DFT results

r2SCAN-D4//rev-vdW-DF2 run on solid W(dmamp)2(NtBu)2, molecular crystal, space group P-1, 2 formula units per primitive cell (remark: the same calculation in rev-vdW-DF2 missed its lab check on differences between like compounds) finished: E_sub (no ZPE or thermal corrections) = 114.8 kJ mol⁻¹, solid-to-gas enthalpy change at 298 K = 111.0 kJ mol⁻¹, ΔE_disp (D4 part of the static sublimation energy) = 85.2 kJ mol⁻¹
HSE06 hybrid DFT run on V_Te–N_Te vacancy–substitution complex, coplanar, in isolated monolayer 2H-MoTe2 (remark: a lower bound, as the guest's own compounds aren't counted; not checked against measurements) finished: neutral dopant formation energy in Mo-rich conditions with N2(g) as the N reference = 2.75 eV, neutral dopant formation energy in Te-rich conditions with N2(g) as the N reference = 3.75 eV
r2SCAN+rVV10 run on freestanding (001)-oriented tetragonal ZrO2 (P42/nmc) thin film with a thickness of 6 cation layers, indexing cell 3.6 Å × 3.6 Å × 5.2 Å, HF uptake of 2 per 26 Å² per side (remark: not checked against measurements; it may have no barrier to the lower form; sensitive to the arrangement of H; only metastable; the k-mesh can miss a band edge) finished: mean IE of the two faces = 7.67 eV, electron affinity averaged over both surfaces = 3.29 eV, theoretical band gap (counting any surface states) = 4.4 eV
PW6B95-D3(BJ)//ωB97X-D3(BJ) run on reactant-side complex (gas-phase protolysis, TaF5 + HCOOH → Ta(HCOO)F4 + HF), singlet state (remark: not checked against measurements) finished: H(298 K) − ΣH(free reactants, 298 K) = -105.1 kJ mol⁻¹
r2SCAN+rVV10 run on vacuum-separated HfO2 (-101) slab containing 8 cation layers and constructed from the monoclinic structure (space group P21/c), surface loading of 1 HCl for every 35 Å² of each face (remark: not checked against measurements) finished: average Bader charge per cation in cation layer 1 from each surface, both sides averaged = 2.62 e, average Bader charge per cation in cation layer 2 from each surface, both sides averaged = 2.65 e, average Bader charge per cation in cation layer 3 from each surface, both sides averaged = 2.65 e, average Bader charge per cation in cation layer 4 from each surface, both sides averaged = 2.65 e
r2SCAN meta-GGA run on am-InGaZnO4, Zn atom (bonded to 4 O; 3.96 Å from the defect) at an O vacancy (charge 0; the missing O was bonded to 1 In, 1 Ga and 1 Zn; nearest metals Ga at 1.7 Å, Zn at 1.8 Å, In at 2.4 Å, Zn at 3.2 Å and In at 3.4 Å) (remark: not checked against measurements; a learned potential made the glass; with the core hole its sign may differ) finished: Zn 1s binding energy shift in the initial-state approximation, relative to the Zn mean in the pristine film = 0.35 eV, initial-state Zn 1s core-level binding energy shift relative to the same atom in the defect-free structure = 0.08 eV
DFT (PBEsol) run on otherwise hydrogen-covered silicon (110) face, band of the wag of SiH2 bonded to Cl and Ge (one mode per cell) at the reacting site before the step SiH2Cl* → SiH* + HCl(g) (at two bonded surface atoms (Ge-SiH2Cl and Ge-H)), 1.3 nm² supercell (remark: not checked against measurements; rough, from few k-points) finished: IR band intensity per simulation cell (sum over both field directions parallel to the surface) = 41 km/mol
PBEsol ΔSCF on r2SCAN+rVV10 geometries run on bare RuAl(110), surface Ru atom (bonded to 6 Al and 4 Ru, and to C of the adsorbate; 0.1 Å above the adsorbate-free surface's top heavy atom; one of 2 alike) beside intact adsorbed RuCp2, coverage 1.00 per nm² (remark: its lab check passed, but had no case like this; its calibration, in a metal, may not carry over; at best metastable, as a reacted form is lower) finished: binding energy of the Ru 3d5/2 photoemission line (zero at the Fermi level, calibrated using one measured line) = 278.68 eV
r2SCAN+rVV10//rev-vdW-DF2 run on reaction Ru(C6H6)(chd)(g) → Ru(s) + chd(g) + C6H6(g), chd: 1,3-cyclohexadiene (remark: this method missed its lab check, putting depositions too far uphill) finished: electronic energy of reaction = -0.75 eV, free energy change of the reaction at 200 °C, 1 bar of each gas = -1.55 eV, free energy change of the reaction at 300 °C, 1 bar of each gas = -1.71 eV, free energy change of the reaction at 400 °C, 1 bar of each gas = -1.86 eV
r2SCAN+rVV10//rev-vdW-DF2 run on fragmentation of adsorbed Ta(CO)2 into Ta(CO) and CO adspecies on Si-terminated TaSi2(10-12) (remark: the same calculation in rev-vdW-DF2 missed its lab check; the barrier may be too low, as DFT didn't follow the whole path) finished: reaction barrier measured from the adsorbed reactant = 0.56 eV
r2SCAN-D4//ωB97X-D3(BJ) run on gas-phase ion-pair production with cation rearrangement (e⁻ + SbH2(SiH3) → SbH(SiH3)⁺ + H⁻ + e⁻) (remark: not checked against measurements) finished: thermochemical threshold at 0 K = 10.20 eV
RPBE//rev-vdW-DF2 run on reaction H2* → 2 H* on Si-terminated tetragonal MoSi2(112) precovered with 3.2 CH per nm², 1.24 nm² surface supercell (remark: the surface itself rearranges) finished: reaction barrier measured from the adsorbed reactant = 0.66 eV, E_TS − E(separately adsorbed products) = 1.91 eV, energy of the activated complex relative to the reactant in the gas phase = 0.68 eV